Q: What does HSE give for interstitial O in amorphous Ga-Zn oxide (Ga:Zn = 1:1) (mean over sites) (remark: a learned potential made the glass; not checked against measurements, and a related check on crystals missed; the RPA puts such levels lower in energy)?
A: The (0/2-) defect level below the bottom of the conduction band is 1.45 eV.

Task: estimate the HISS result for interstitial O in amorphous In-Ga-Zn oxide (In:Ga:Zn = 3:1:2) (at a site where it rests at charge 0 as a peroxide ion, with O bonded to Ga at 1.86 Å, In at 2.27 Å, and O bonded to Zn at 2.02 Å, In at 2.32 Å) (remark: a learned potential made the glass; not checked against measurements, and a related check on crystals missed; one site in one model).
Answer: (0/2-) defect level below the bottom of the conduction band 0.99 eV

Task: estimate the DD-PBE0 result for an H-occupied O vacancy in amorphous In-Si oxide with In:Si = 5:1 (mean over sites) (remark: a learned potential made the glass; not checked against measurements; some of its traps are shallow in r2SCAN, and may ionise in a larger cell; leaves out sites that trap nothing; at some sites another trap is over 1 eV lower).
Answer: (1+/1-) defect level below the bottom of the conduction band -0.60 eV and position of the +1/-1 charge-state transition below the conduction band bottom, once each charge state has taken any downhill hop -0.77 eV

Task: estimate the HSE result for oxygen vacancy in amorphous In–Ga–Zn–O (In:Ga:Zn = 1:3:6) (mean over 12 sites with 1 Ga + 3 Zn around the O site) (remark: a learned potential made the glass; not checked against measurements; the RPA puts such levels lower in energy; some of its traps are shallow in r2SCAN, and may ionise in a larger cell).
Answer: (2+/0) defect level below the bottom of the conduction band -0.03 eV and position of the +2/0 charge-state transition below the conduction band bottom, once each charge state has taken any downhill hop -0.09 eV

Q: What does HISS give for interstitial H in a non-crystalline In-Ga-Mg mixed oxide (In:Ga:Mg = 1:1:1 by moles of metal) (154-atom sample no. 3) (remark: a learned potential made the glass; not checked against measurements)?
A: The charge transition level ε(+1/-1) below the CBM using the lowest-energy site of each charge state (-1 state restricted to the hydride) is -0.24 eV and the energy separation EC − ET for the +1/-1 transition between the lowest-energy sites of the two charge states is -0.05 eV.

Task: estimate the HSE06 (relaxed in HSE06) result for oxygen vacancy in amorphous In–Ga–Zn–O (In:Ga:Zn = 10:1:1) (mean over sites) (remark: a learned potential made the glass; not checked against measurements; the RPA puts such levels lower in energy; leaves out sites that trap nothing, so probably too deep for the whole film; some of its traps are shallow in r2SCAN, and may ionise in a larger cell).
Answer: (2+/0) defect level below the bottom of the conduction band -0.57 eV

Task: estimate the r²SCAN result for Cl on O's site in amorphous Ga-Zn oxide (Ga:Zn = 1:5) (mean over sites) (remark: a learned potential made the glass; not checked against measurements; some of its traps are shallow in r2SCAN, and may ionise in a larger cell).
Answer: (1+/1-) defect level below the bottom of the conduction band -0.58 eV

Task: estimate the HSE06 (relaxed in HSE06) result for O-site F in amorphous Ga-Zn mixed oxide ([Ga]:[Zn] = 1:2) (at an O site originally bonded to Ga at 1.86 Å, Ga at 1.88 Å, Zn at 1.96 Å) (remark: a learned potential made the glass; not checked against measurements; one site in one model; one of its charges may have a lower form).
Answer: (1+/1-) defect level below the bottom of the conduction band -0.40 eV

Task: estimate the HSE result for O-site N in amorphous In-Zn mixed oxide ([In]:[Zn] = 5:1) (mean over sites) (remark: a learned potential made the glass; not checked against measurements, and a related check on crystals missed; a single hole may be bound too weakly).
Answer: (1+/0) defect level below the bottom of the conduction band 0.07 eV and (0/1-) defect level below the bottom of the conduction band 0.22 eV

Q: What does DD-PBE0 give for H interstitial in an amorphous In-Sn mixed oxide (In:Sn = 5:1 by moles of metal) (mean over sites) (remark: a learned potential made the glass; not checked against measurements; some of its traps are shallow in r2SCAN, and may ionise in a larger cell)?
A: The (1+/1-) defect level below the bottom of the conduction band is -0.94 eV and the position of the +1/-1 charge-state transition below the conduction band bottom, once each charge state has taken any downhill hop is -0.93 eV.

Task: estimate the HSE result for O interstitial in an amorphous In-Zn mixed oxide (In:Zn = 1:1 by moles of metal) (at a site where it rests at charge 0 as a peroxide ion, with O bonded to Zn at 1.96 Å, Zn at 2.09 Å, and O bonded to Zn at 2.06 Å, In at 2.13 Å) (remark: a learned potential made the glass; not checked against measurements, and a related check on crystals missed; a single hole may be bound too weakly; one site in one model).
Answer: (0/1-) defect level below the bottom of the conduction band -0.07 eV, (1-/2-) defect level below the bottom of the conduction band 1.04 eV, (0/1-) defect level above the top of the valence band 1.94 eV and (1-/2-) defect level above the top of the valence band 0.83 eV

Task: estimate the HSE result for interstitial O in amorphous In-Zn oxide (In:Zn = 1:3) (at a site where it rests at charge 0 as a peroxide ion, with O bonded to Zn at 1.98 Å, Zn at 2.04 Å, Zn at 2.42 Å, and O bonded to Zn at 1.98 Å, Zn at 2.04 Å) (remark: a learned potential made the glass; not checked against measurements, and a related check on crystals missed; a single hole may be bound too weakly; one site in one model; includes a lasting rearrangement of the glass).
Answer: (0/1-) defect level below the bottom of the conduction band 0.01 eV and (0/1-) defect level above the top of the valence band 2.07 eV

Q: What does HSE give for Cl on O's site in amorphous InGaZnO4 (at an O site originally bonded to Ga at 1.83 Å, Zn at 1.93 Å, Zn at 1.96 Å) (remark: a learned potential made the glass; not checked against measurements; one site in one model; one of its charges may have a lower form; includes a lasting rearrangement of the glass)?
A: The (1+/1-) defect level below the bottom of the conduction band is -1.51 eV.

Task: estimate the HSE result for interstitial O in a non-crystalline In-Ga-Zn mixed oxide (In:Ga:Zn = 2:1:2 by moles of metal) (at a site where it rests at charge 0 as a peroxide ion, with O bonded to Zn at 2.00 Å, In at 2.14 Å, and O bonded to Zn at 1.93 Å, In at 2.27 Å) (remark: a learned potential made the glass; not checked against measurements, and a related check on crystals missed; a single hole may be bound too weakly; one site in one model; includes a lasting rearrangement of the glass).
Answer: (1-/2-) defect level below the bottom of the conduction band 0.78 eV and (1-/2-) defect level above the top of the valence band 1.54 eV

Task: estimate the HISS result for H interstitial in an amorphous In-Ge mixed oxide (In:Ge = 5:1 by moles of metal) (155-atom sample no. 6) (remark: a learned potential made the glass; not checked against measurements).
Answer: charge transition level ε(+1/-1) below the CBM using the lowest-energy site of each charge state (-1 state restricted to the hydride) -0.88 eV and energy separation EC − ET for the +1/-1 transition between the lowest-energy sites of the two charge states -0.85 eV

Q: What does DD-RSH-CAM give for interstitial B in HfZrO4 in Cmmm (remark: a lower state may be missing; an unsure finite-size correction; a charge may not be stable; the carriers may be the host's own; this method missed its lab check)?
A: The (4-/5-) defect level below the bottom of the conduction band is 0.60 eV.

Task: estimate the HISS result for O-site N in amorphous Ga-Zn mixed oxide ([Ga]:[Zn] = 2:1) (at an O site originally bonded to Ga at 1.82 Å, Ga at 1.95 Å, Zn at 1.98 Å) (remark: a learned potential made the glass; not checked against measurements, and a related check on crystals missed; a single hole may be bound too weakly; one site in one model).
Answer: (1+/0) defect level below the bottom of the conduction band 1.59 eV, (0/1-) defect level below the bottom of the conduction band 1.13 eV, (1+/0) defect level above the top of the valence band 2.53 eV and (0/1-) defect level above the top of the valence band 2.99 eV

Task: estimate the HSE result for Al on Mo's site in 3R-MoS2 in R3m (remark: a charge may not be stable; not checked against measurements).
Answer: (2-/3-) defect level below the bottom of the conduction band 0.13 eV

Task: estimate the DD-PBE0 result for interstitial O in a non-crystalline In-Ga-Zn mixed oxide (In:Ga:Zn = 1:4:1 by moles of metal) (at a site where it rests at charge 0 as a peroxide ion, with O bonded to Ga at 1.94 Å, In at 2.22 Å, and O bonded to Ga at 1.93 Å, Ga at 2.27 Å) (remark: a learned potential made the glass; not checked against measurements, and a related check on crystals missed; one site in one model).
Answer: (0/2-) defect level below the bottom of the conduction band 2.19 eV and (0/2-) defect level above the top of the valence band 2.04 eV

Q: What does HSE06 (relaxed in HSE06) give for H interstitial in an amorphous In-Si mixed oxide (In:Si = 14:1 by moles of metal) (152-atom sample no. 5) (remark: a learned potential made the glass; not checked against measurements; the RPA puts such levels lower in energy)?
A: The charge transition level ε(+1/-1) below the CBM using the lowest-energy site of each charge state (-1 state restricted to the hydride) is -1.43 eV and the energy separation EC − ET for the +1/-1 transition between the lowest-energy sites of the two charge states is -1.03 eV.

Q: What does HSE give for the chlorine-on-oxygen substitutional defect in amorphous indium-gallium-zinc oxide (In:Ga:Zn molar ratio of 5:1:6) (at an O site originally bonded to Ga at 1.87 Å, Zn at 2.02 Å, Zn at 2.10 Å, Zn at 2.14 Å) (remark: a learned potential made the glass; not checked against measurements; one site in one model; one of its charges may have a lower form; may include the glass's own relaxation; includes a lasting rearrangement of the glass)?
A: The (1+/1-) defect level below the bottom of the conduction band is -1.07 eV.

Q: What does HISS give for interstitial O in a non-crystalline In-Ga-Zn mixed oxide (In:Ga:Zn = 1:1:2 by moles of metal) (at a site where it rests at charge 0 as a peroxide ion, with O bonded to Zn at 1.97 Å, In at 2.17 Å, and O bonded to Zn at 2.06 Å, Zn at 2.06 Å, Zn at 2.41 Å) (remark: a learned potential made the glass; not checked against measurements, and a related check on crystals missed; a single hole may be bound too weakly; one site in one model)?
A: The (0/1-) defect level below the bottom of the conduction band is 0.61 eV, the (1-/2-) defect level below the bottom of the conduction band is 1.89 eV, the (0/1-) defect level above the top of the valence band is 2.86 eV and the (1-/2-) defect level above the top of the valence band is 1.58 eV.

Task: estimate the HSE result for interstitial O in amorphous In-Ga oxide (In:Ga = 3:1) (at a site where it rests at charge 0 as a peroxide ion, with O bonded to In at 2.16 Å, In at 2.25 Å, In at 2.45 Å, and O bonded to Ga at 2.01 Å, In at 2.10 Å) (remark: a learned potential made the glass; not checked against measurements, and a related check on crystals missed; a single hole may be bound too weakly; one site in one model; a lower form of another sort isn't counted).
Answer: (1-/2-) defect level below the bottom of the conduction band 1.40 eV and (1-/2-) defect level above the top of the valence band 0.83 eV

Task: estimate the DD-PBE0 result for molecular O2 at an interstitial site in a-In-Ga-O (In:Ga atomic ratio 1:5) (at a site beside a void where it rests at charge 0 as a triplet O2 molecule, with O bonded to In at 2.55 Å, and O bonded to no metal) (remark: a learned potential made the glass; not checked against measurements, and a related check on crystals missed; one site in one model).
Answer: (1-/2-) defect level below the bottom of the conduction band 1.26 eV

Task: estimate the DD-RSH-CAM result for the Zn interstitial in rhombohedral LiNbO3 in R3c (remark: a lower state may be missing; the guest may have taken a host atom's site; this method missed its lab check).
Answer: (2+/1+) defect level below the bottom of the conduction band 0.94 eV

Q: What does r²SCAN give for interstitial H in a non-crystalline In-Sn-Zn mixed oxide (In:Sn:Zn = 3:1:2 by moles of metal) (mean over sites) (remark: a learned potential made the glass; not checked against measurements; the RPA puts such levels lower in energy)?
A: The conduction band minimum minus the (+1/-1) transition level (hydride centers only at charge -1) is -1.35 eV.

Q: What does HSE06 (relaxed in HSE06) give for molecular O2 at an interstitial site in a-In-Zn-O (In:Zn atomic ratio 1:5) (at a site beside a void where it rests at charge 0 as a triplet O2 molecule, with O bonded to Zn at 2.33 Å, Zn at 2.38 Å, Zn at 2.41 Å, and O bonded to Zn at 2.23 Å, Zn at 2.45 Å) (remark: a learned potential made the glass; not checked against measurements, and a related check on crystals missed; one site in one model)?
A: The (1-/2-) defect level below the bottom of the conduction band is 0.20 eV.

Task: estimate the dielectric-dependent range-separated hybrid r2SCAN result for Ge adatom on free-standing monolayer h-BN (remark: the conduction band edge is a weakly bound state; such values missed their lab check).
Answer: (2+/1+) defect level below the bottom of the conduction band 7.92 eV, (1+/0) defect level below the bottom of the conduction band 5.38 eV and (0/1-) defect level below the bottom of the conduction band 1.54 eV

Q: What does HSE give for the Ru interstitial in alpha-AlF3 in R-3c (remark: a lower state may be missing; less sure for a partly filled d or f shell; the host's gap may be too narrow; this method missed its lab check)?
A: The (1-/2-) defect level below the bottom of the conduction band is 0.94 eV.

Q: What does HSE06 (relaxed in HSE06) give for an interstitial O2 in amorphous InGaZnO_x (In:Ga:Zn = 1:3:2) (at a site beside a void where it rests at charge 0 as a triplet O2 molecule, with O bonded to no metal, and O bonded to no metal) (remark: a learned potential made the glass; not checked against measurements, and a related check on crystals missed; one site in one model)?
A: The (1-/2-) defect level below the bottom of the conduction band is 0.80 eV.

Task: estimate the r²SCAN result for O interstitial in an amorphous Ga-Zn mixed oxide (Ga:Zn = 5:1 by moles of metal) (at a site where it rests at charge 0 as a peroxide ion, with O bonded to Ga at 1.98 Å, Zn at 2.02 Å, and O bonded to Ga at 1.89 Å, Zn at 2.06 Å) (remark: a learned potential made the glass; not checked against measurements, and a related check on crystals missed; a single hole may be bound too weakly; one site in one model; includes a lasting rearrangement of the glass).
Answer: (0/1-) defect level below the bottom of the conduction band 1.15 eV and (0/1-) defect level above the top of the valence band 1.08 eV

Q: What does DD-RSH-CAM give for a Sn atom occupying a S lattice site in 1T-HfS2 in P-3m1 (remark: a charge may not be stable)?
A: The (0/1-) defect level below the bottom of the conduction band is 0.19 eV.